We ran WC on Ti2GaC MAX phase in P63/mmc and found that its DOS within ~0.4 eV of EF is 0.390 states/eV per atom.

When the point defect Al_Ti⁰ in ZrTi₂Al₅ in C2/m (32-site supercell) is calculated with HSE12, the DOS within ~0.4 eV of EF is 0.295 states/eV per atom.

We ran PBEsol on a neutral P interstitial in BaMnPF in P4/nmm (32-atom cell) and found that its DOS within ~0.4 eV of EF is 0.550 states/eV per atom, its spin polarisation near the Fermi level is -58.42 % and its maximum local spin moment is 1.429 Bohr magnetons.

When the point defect Ruᵢ⁰ in Y₈Ru in P-62m (27-site supercell) is calculated with rev-vdW-DF2, the DOS within ~0.4 eV of EF is 1.209 states/eV per atom.